* tetragonal AlAuZnTe4 (I-4): PET-OMAD-S (machine-learned potential) volume 29 Å³/atom
* trigonal Bi3CuAuCo (P-3m1), -1.6% biaxial strain parallel to (11-20): MACE-MPA-0 (machine-learned potential) volume 22 Å³/atom
* triclinic ordered ZnSn0.5Ge0.5P2 (P1): GGA-PBEsol formation energy -0.2 eV/atom
* triclinic C2H7N3O2 (P-1): r2SCAN+D3(BJ) (remark: doubtful) hole mass (harmonic mean over directions) 3.453 m_e